Calculated properties

thermal W ALD on W(110) with W((CH3)3CN)2(N(CH3)2)2 as the precursor and then B2H6 as the co-reactant, doses: 10 Pa for 2 s then 100 Pa for 10 s, with 5 s purges by a mean-field microkinetic model on RPBE//rev-vdW-DF2 (worse than guessing on published processes) (remark: this model missed its lab check; the model has no sink for the precursor's carbon, so any that stays limits growth; no growth of W, with solid B favoured; that may be false, as this functional puts deposition too far uphill) → net W growth per cycle (200 °C) 0.00 atoms/nm², net W growth per cycle (300 °C) 0.00 atoms/nm², net W growth per cycle (400 °C) 0.00 atoms/nm²